First-principles data

- (001)-oriented MnFe4SiB2 surface in I4/mcm, #140, outermost layer half a plane of Si, subsurface 2 Fe: r2SCAN meta-GGA magnetization integrated within the sphere around each topmost Mn atom 2.56 μB
- YbAgO2 in R-3m, (0001) surface, ending in half a plane of Ag over O: r2SCAN meta-GGA magnetization integrated within the sphere around each topmost Yb atom 0.90 μB
- (001)-oriented stannite copper manganese tin selenide surface, outermost layer half a plane of Cu, subsurface 2 Se, pattern: 2 of 2 that end so: r2SCAN meta-GGA magnetization integrated within the sphere around each topmost Mn atom 4.28 μB
- ZrMnRh2 in P4/mmm, (111) surface, ending in ZrMnRh2 over ZrMnRh2: r2SCAN meta-GGA magnetization integrated within the sphere around each topmost Mn atom 4.21 μB, magnetization integrated within the sphere around each topmost Rh atom 0.27 μB
- (001)-oriented orthorhombic lanthanum titanium trioxide surface, outermost layer 2 O, subsurface O: r2SCAN meta-GGA magnetization integrated within the sphere around each topmost Ti atom 0.38 μB
- (10-14)-oriented MgVO2 surface in R-3m, #166, outermost layer MgVO2, subsurface MgVO2: r2SCAN+U magnetization integrated within the sphere around each topmost V atom 2.20 μB
- ReOF4 in C2/c, (100) surface, ending in half a plane of F over F, 2 F, Re, OF, Re and OF: r2SCAN+rVV10 magnetization integrated within the sphere around each topmost Re atom 0.34 μB
- (001)-oriented Ba2LaMoO6 surface in C2/m, #12, outermost layer half a plane of La, subsurface O: r2SCAN+U (remark: The ionisation energy lies outside the usual range, so it may be wrong) magnetization integrated within the sphere around each topmost Mo atom 0.46 μB
- (001)-oriented Ca2Fe7O11 surface in C2/m, #12, outermost layer half a plane of O, subsurface Fe and O: r2SCAN meta-GGA magnetization integrated within the sphere around each topmost Fe atom 3.42 μB
- LaFe3(BO3)4 in R32, (01-12) surface, ending in half a plane of O over FeB, half a plane of O and O: r2SCAN+U magnetization integrated within the sphere around each topmost Fe atom 3.79 μB
- (010)-oriented VRh2Zn surface in Pmmm, #47, outermost layer half a plane of Rh, subsurface Zn: r2SCAN meta-GGA magnetization integrated within the sphere around each topmost V atom 1.03 μB
- (101)-oriented AgPd(SO4)2 surface in C2/m, #12, outermost layer 4 O, subsurface S: r2SCAN meta-GGA magnetization integrated within the sphere around each topmost Pd atom 0.53 μB
- (100)-oriented CeRh2P2 surface in P4/nmm, #129, outermost layer CeRh2P2, subsurface CeRh2P2: r2SCAN meta-GGA magnetization integrated within the sphere around each topmost Ce atom 0.99 μB
- (101)-oriented V3Cr2Ga surface in P4/mmm, #123, outermost layer 0.5 Cr (out of VCr), subsurface VCr0.5 (out of VCr) and VGa: r2SCAN meta-GGA magnetization integrated within the sphere around each topmost Cr atom 3.08 μB, magnetization integrated within the sphere around each topmost V atom 2.09 μB
- Ni3Mo2O8(SeO3) in P-1, #2, (001)-oriented surface, outermost layer O, subsurface 2 O: r2SCAN+U magnetization integrated within the sphere around each topmost Ni atom 1.67 μB
- (100)-oriented ReO3-type ferric fluoride surface in Pm-3m, #221, outermost layer half a plane of F, subsurface FeF2: r2SCAN+U magnetization integrated within the sphere around each topmost Fe atom 3.92 μB